| Formula | Case | Method | Remark | Result |
|---|---|---|---|---|
| the Σ3 (111)[1-10] symmetric tilt grain boundary in CsCl-type RhAl | pulled along its normal at 0 K with the lateral lattice held, 28-site bicrystal 4.2 Å across at its narrowest with boundaries 12 Å apart, 450 eV cutoff, strain counted from the clean bicrystal's length, tension positive | r2SCAN meta-GGA | - | normal stress (at 0% strain) 0.0 GPa; normal stress (at 3% strain) 8.4 GPa; normal stress (at 6% strain) 14.6 GPa; normal stress (at 9% strain) 19.1 GPa; normal stress (at 10.5% strain) 20.9 GPa; normal stress (at 11.25% strain) 16.9 GPa |
| a perfect crystal of fcc Cu | pulled normal to (117) at 0 K with the lateral lattice held and no shear, in its smallest cell, which allows no slip, tension positive | RPBE | - | normal stress (at 33.75% strain) 19.3 GPa; normal stress (at 34.5% strain) 19.2 GPa; normal stress (at 36% strain) 19.2 GPa; normal stress (at 39% strain) 19.0 GPa; normal stress (at 42% strain) 18.7 GPa |
| Zr substituting for Ni at the Σ9 (221)[1-10] symmetric tilt grain boundary in CsCl-type NiAl | one Zr atom per 0.25 nm² of boundary, pulled along its normal at 0 K with the lateral lattice held, 56-site bicrystal 4.0 Å across at its narrowest with boundaries 14 Å apart, strain counted from the clean bicrystal's length, tension positive | RPBE | a lower structure of the boundary may exist; a rearranged structure's, as it has already given way in part | normal stress (at 24% strain) 11.7 GPa |
| Ga substituting for Al at the Σ7 (321)[-111] symmetric tilt grain boundary in fcc Al | 52-site bicrystal, 4.9 Å wide at its narrowest, GBs every 14 Å, one Ga atom per 0.30 nm² of GB, strained along the GB normal at 0 K with lateral lattice constants fixed, ε = 0 at the pristine bicrystal length, positive = tensile | r2SCAN meta-GGA | - | normal stress (at 0% strain) 0.2 GPa; normal stress (at 3% strain) 3.7 GPa; normal stress (at 6% strain) 5.6 GPa; normal stress (at 9% strain) 6.8 GPa; normal stress (at 12% strain) 7.2 GPa; normal stress (at 15% strain) 8.1 GPa |
| Pb substituting for Au at the Σ7 (321)[-111] symmetric tilt grain boundary in fcc Au | 44-site bicrystal, 5.1 Å wide at its narrowest, GBs every 12 Å, one Pb atom per 0.32 nm² of GB, strained along the GB normal at 0 K with lateral lattice constants fixed, ε = 0 at the pristine bicrystal length, positive = tensile | DFT (PBEsol) | - | normal stress (at 0% strain) -4.0 GPa; normal stress (at 3% strain) 1.7 GPa; normal stress (at 6% strain) 5.9 GPa; normal stress (at 9% strain) 8.3 GPa; normal stress (at 12% strain) 9.3 GPa |